(100)-oriented AgFPoRa surface (P4/nmm, no. 129), 7.0 Å film / N12 / E_vac − E_VBM 2.87 eV
TaIrCoAl (P4mm) / TM / near-Fermi-level density of states (DOS, window half-width ≈ 0.4 eV) 0.621 states/eV per atom
HfS8SnTi2 (P2/m, no. 10), neutral oxygen interstitial (O(i)), 24-atom cell, from the pure elements / GAM (remark: doubtful: it includes the strain energy of another functional's geometry) / ΔE_f -0.55 eV
MgO3V (Cmcm, no. 63) / PBEsol+U / largest atomic spin magnetic moment 1.056 μ_B